Simulation summary

compound; space group; case; method; result
LaBaNaBr₆; P3, #143; biaxially strained by -0.5% in the (0001) plane; HSE; "computed E_g (direct) 5.212 eV; energy relative to the unstrained structure 0.188 meV per atom; avg. in-plane stress (+ = tension) -0.185 GPa"
ordered RbKMgSn₀.₅Si₀.₅; Amm2, #38; in the Rb₂K₂Cd₂SnSi lattice; r²SCAN; computed E_g (direct) 0.694 eV
TaCsAs₂O₈; C2/m, #12; -; HSE; computed E_g (direct) 5.065 eV
K2PbAs2; Ibam; -; GGA-PBEsol; computed E_g (direct) 0.571 eV